DFT results

gaseous SnF4(AsH3), name: (arsine)tetrafluorotin | ωB97X-D3(BJ) | widest F–Sn–F angle 118 degrees